| Crystal | Case | Functional | Remark | Passivation reaction energy (negative if exothermic) exchanging atoms with double hcp La and hcp Hf (Fermi level at mid-gap of amorphous HfO2) [eV] |
|---|---|---|---|---|
| vacant O site with 2 neighboring Hf exchanged for 2 La near the boundary between an amorphous HfO2 film and the underlying amorphous SiO2 | 1.2 Å into the amorphous HfO2 from interface 1 | DFT (r2SCAN) | one site in one model; a nearby site is lower; a lower state of another sort isn't counted; a lower structure may be missing; not checked against measurements | -1.79 |